Simulation summary

Calculations on orthorhombic Ge1 Zr1 (space group Cmcm) (spin-orbit: if heavy) with anisotropic Eliashberg theory in r2SCAN yield an anisotropic Migdal–Eliashberg critical temperature Tc (r²SCAN, SOC-corrected where applicable) of 0.0 K.
Calculations on Mo6B5 (space group Amm2) (spin-orbit: if heavy) with anisotropic Eliashberg theory in r2SCAN yield an anisotropic Migdal–Eliashberg critical temperature Tc (r²SCAN, SOC-corrected where applicable) of 9.8 K.
Calculations on orthorhombic S3 Sc4 (space group Cmmm) with anisotropic Eliashberg theory in r2SCAN yield an anisotropic Migdal–Eliashberg critical temperature Tc (r²SCAN, SOC-corrected where applicable) of 0.3 K.
With anisotropic Eliashberg theory in r2SCAN, we obtain for cubic Co3 Ni1 Si8 (space group Pm-3m) an anisotropic Migdal–Eliashberg critical temperature Tc (r²SCAN, SOC-corrected where applicable) of 0.0 K.